According to PBE+D3(BJ), Cs4Si2AsP3 [No. 8] has a harmonic average of the effective mass of holes over crystal directions of 0.682 m0.
According to GGA-PBEsol, potarite (PdHg) [No. 123] has a DOS within ~0.2 eV of E_F of 0.249 states/eV per atom and a mean carrier speed at the Fermi energy of 9.992 10⁵ m/s.
According to PBE+D3(BJ), Pb on the Al site (Pb_{Al}) (next to 4 As) in ordered AlP0.25As0.75 [No. 25] (sublattice concentration 1/16) (remark: doubtful: it includes the strain energy of another functional's geometry) has a ΔE_sub of 2.2 eV.
According to GGA-PBEsol, the (100) face of RbTlO [No. 129] (12.7 Å thick layer) has a conduction band minimum below the vacuum level of 3.0 eV.